DFT results

molybdic oxide in P63/m was studied in r²SCAN+U, where its bulk elastic modulus equals 42 GPa.
Within r²SCAN, BaCaPd4Si4 in Pmma is found to have a bulk elastic modulus of 86 GPa.
Within r²SCAN+rVV10, Mg2TlSn2As5 in P1 is found to have a bulk elastic modulus of 53 GPa.
Within LDA, HgSc2Hf2N3 in P63/mmc is found to have a bulk elastic modulus of 194 GPa.
ZrTi3Ru4 in Im-3m was studied in r²SCAN, where its bulk elastic modulus equals 217 GPa.
Ba24In15SbP32 in P1 was studied in r²SCAN, where its bulk elastic modulus equals 43 GPa.
Within r²SCAN+rVV10, Cr3Ti2WO16 in P-1 is found to have a bulk elastic modulus of 35 GPa.
Within r²SCAN, double perovskite Ba2ScSbO6 is found to have a bulk elastic modulus of 154 GPa.
Within r²SCAN+rVV10, D019 WIr3 is found to have a bulk elastic modulus of 393 GPa.
Within r²SCAN+U, SrLaMnSbO6 in Pc is found to have a bulk elastic modulus of 143 GPa.
Within r²SCAN, Ti8Pt8GaGe4Si3 in I-4m2 is found to have a bulk elastic modulus of 170 GPa.
Y2Bi4O8Te in I4/mmm was studied in r²SCAN+rVV10, where its bulk elastic modulus equals 64 GPa.